Q: What does MS2 give for the point defect H$_\text{i}^{0}$ in hafnium zirconate (I4$_1$/a, tetragonal) (supercell size: 24 atoms, reference: pure elements) (remark: doubtful: it includes the strain energy of another functional's geometry)?
A: The formation energy E$_f$ is 3.20 eV.

Task: estimate the DFT-HSE06 result for the point defect V$_\text{Sb}^{0}$ (site 2 of 4) in InGa$_4$AlSb$_6$ (Cm, monoclinic) (supercell size: 36 atoms).
Answer: calculated E$_{gap}$ (HOMO-LUMO) 0.000 eV

Q: What does DFT-r2SCAN give for a (1 1 0)-oriented TaCo$_2$In surface (Fm$\bar{3}$m, cubic) (d$_{slab}$ = 4.3 Å)?
A: The D(E) averaged from about 0.2 eV below to about 0.2 eV above E$_F$ is 0.769 states/eV per atom, the spin polarization around the Fermi energy is -19.40 % and the maximum site-projected spin moment is 1.250 Bohr magnetons.

Task: estimate the SevenNet-l3i5 (machine-learned potential) result for Cu$_2$Al$_2$SSe$_3$ (C2, monoclinic).
Answer: bulk modulus 68 GPa

Q: What does WC give for a (0001)-oriented rhombohedral indium sesquioxide surface (d$_{slab}$ = 9.7 Å)?
A: The surface energy per unit area is 1.23 J/m².

Q: What does DFT-HSE06 give for a (11$\bar{2}$0)-oriented RbSbTe$_2$ surface (R3m, rhombohedral) (d$_{slab}$ = 6.7 Å) (remark: doubtful: it includes the strain energy of another functional's geometry)?
A: The surface energy per unit area is 0.26 J/m².

Task: estimate the DFT-HSE06 result for the point defect Li$_\text{Pd}$ in MgRh$_2$PdB (P2/m, monoclinic) (on 1 of 6 sublattice sites) (remark: doubtful: it includes the strain energy of another functional's geometry).
Answer: energy of substitution 0.05 eV

Q: What does DFT-PBEsol give for a (100) film of CrRh3 (about 8 Å thick, with Pt for the outermost Cr)?
A: The D(E) averaged from about 0.2 eV below to about 0.2 eV above E$_F$ is 1.340 states/eV per atom.

Task: estimate the HSEsol result for BaLa$_4$FeCu$_4$O$_{13}$ (P4/m, tetragonal).
Answer: maximum site-projected spin moment 4.029 Bohr magnetons

Q: What does DFT-r2SCAN give for the point defect V$_\text{Ru}^{0}$ (next to 1 Ni, 5 Ru and 7 Ta) in Ta$_5$Ru$_6$Ni (Immm, orthorhombic) (supercell size: 24 atoms)?
A: The D(E) averaged from about 0.4 eV below to about 0.4 eV above E$_F$ is 0.552 states/eV per atom.

Q: What does DFT-PBEsol give for the point defect V$_\text{Pd}^{0}$ in MoPd$_2$ (I4/mmm, tetragonal) (supercell size: 27 atoms)?
A: The D(E) averaged from about 0.4 eV below to about 0.4 eV above E$_F$ is 0.754 states/eV per atom.

Q: What does optB88-vdW give for BaPbCl4 (P4/mmm)?
A: The elastic modulus C$_{13}$ is 25.98 GPa, the elastic modulus C$_{33}$ is 65.20 GPa, the elastic modulus C$_{44}$ is 6.32 GPa, the Poisson's ratio (Voigt–Reuss–Hill average) is 0.373, the speed of sound (longitudinal, polycrystalline) is 3.502 km s⁻¹ and the transverse acoustic velocity v$_T$ in polycrystalline form is 1.573 km s⁻¹.

Q: What does HISS give for the point defect V$_\text{Mn}^{0}$ in MnPt$_5$P (P4/mmm, tetragonal) (supercell size: 28 atoms)?
A: The net μ$_{spin}$ per cell is 16.32 Bohr magnetons and the maximum site-projected spin moment is 4.529 Bohr magnetons.

Q: What does DFT-PBEsol give for In$_4$GaP$_5$ (I$\bar{4}$m2, tetragonal)?
A: The electron effective mass m* is 0.06 m₀.

Task: estimate the r²SCAN+SOC result for the point defect Zn$_\text{Cu}^{0}$ (14-fold site) in TaCu$_3$Zn$_2$ (P4/mmm, tetragonal) (supercell size: 24 atoms).
Answer: D(E) averaged from about 0.4 eV below to about 0.4 eV above E$_F$ 0.368 states/eV per atom

Q: What does MACE-MPA-0+D3(BJ) (machine-learned potential) give for Ca$_2$MgHg$_3$O$_6$ (C2/m, monoclinic)?
A: The G$_{Hill}$ is 19.99 GPa, the Young's modulus (Voigt–Reuss–Hill average) is 55.29 GPa, the maximum phonon frequency at Γ (simulation cell) is 658.0 cm^-1, the excess enthalpy over a mechanical mixture of R$\bar{3}$m MgHgO$_2$ and R$\bar{3}$m CaHgO$_2$ is 8.895 meV per atom, the Poisson's ratio (Voigt–Reuss–Hill average) is 0.383 and the speed of sound (longitudinal, polycrystalline) is 3.893 km s⁻¹.

Q: What does DFT (LDA) give for Ag8CuIn5 (P3m1)?
A: The ΔH$_f$ is 0.08 eV per atom.

Task: estimate the DFT-HSE06 result for a (001) film of SrCuSn2 (about 9 Å thick, with Ge for the outermost Sn).
Answer: calculated bandgap energy 0.00 eV

Q: What does DFT-r2SCAN give for BaRh$_2$Si$_2$ (P2$_1$/c, monoclinic)?
A: The minimum interatomic distance is 2.317 Å.

Q: What does DFT-r2SCAN give for the point defect Al$_\text{Sn}$ in NbMoSn$_4$ (I4/mcm, tetragonal) (12.5% Al substitution)?
A: The D(E) averaged from about 0.4 eV below to about 0.4 eV above E$_F$ is 0.572 states/eV per atom.

Task: estimate the DFT-PBEsol result for a (0 1 0)-oriented La$_2$NiSn$_4$ surface (Amm2, orthorhombic) (d$_{slab}$ = 11.3 Å).
Answer: work function 3.74 eV

Task: estimate the DFT-PBEsol result for a (11$\bar{2}$0)-oriented MgHg$_3$ZnTe$_5$ surface (R3m, rhombohedral) (d$_{slab}$ = 9.1 Å).
Answer: surface energy per unit area 0.21 J/m²

Q: What does DFT-HSE06 give for a (11$\bar{2}$0)-oriented Al$_4$PAs$_3$ surface (P3m1, trigonal) (d$_{slab}$ = 4.0 Å)?
A: The calculated bandgap energy is 2.79 eV.

Q: What does DFT-PBEsol give for the (100) surface of MgRu2Ge2 (I4/mmm) (4.2 Å film) (remark: doubtful)?
A: The D(E) averaged from about 0.2 eV below to about 0.2 eV above E$_F$ is 1.132 states/eV per atom.